ilmenite NiTiO3, substitutional Bi impurity at the Ti site, 25% Bi | PBEsol+DMFT (remark: not the ground state) | largest lasting moment of a d shell in the paramagnet: 1.844 μB | largest instantaneous moment of a d shell: 1.893 μB
rhombohedral C1 Mg1 Ti2 (No. 166), (11-20) surface, 4.6 Å film | PBEsol+DMFT | largest lasting moment of a d shell in the paramagnet: 0.211 μB | largest instantaneous moment of a d shell: 1.632 μB | mass enhancement of the quasiparticles: 1.158
tetragonal Cr1 N1 Nb1 (No. 129), (110) surface, 6.4 Å film | PBEsol+DMFT | largest lasting moment of a d shell in the paramagnet: 0.515 μB | largest instantaneous moment of a d shell: 2.160 μB | mass enhancement of the quasiparticles: 1.389
tetragonal Cd1 Cu2 Sn1 Te4 (No. 121), substitutional Ni impurity at the Cu site, 1 in 8 | PBEsol+DMFT | largest lasting moment of a d shell in the paramagnet: 0.848 μB | largest instantaneous moment of a d shell: 1.040 μB
Heusler Co2FeSi, substitutional Sn impurity at the Fe site, 12.5% Sn | PBEsol+DMFT | largest lasting moment of a d shell in the paramagnet: 2.486 μB | largest instantaneous moment of a d shell: 2.697 μB
MgLa2FeSeS5 (P1) | PBEsol+DMFT | largest lasting moment of a d shell in the paramagnet: 1.473 μB | largest instantaneous moment of a d shell: 1.995 μB | mass enhancement of the quasiparticles: 2.984
LiVSi2O6 (C2/c) | PBEsol+DMFT | largest lasting moment of a d shell in the paramagnet: 1.966 μB | largest instantaneous moment of a d shell: 2.146 μB
orthorhombic Ge1 Pd3 Si2 Ti3 (No. 44) | PBEsol+DMFT | largest lasting moment of a d shell in the paramagnet: 0.042 μB | largest instantaneous moment of a d shell: 1.605 μB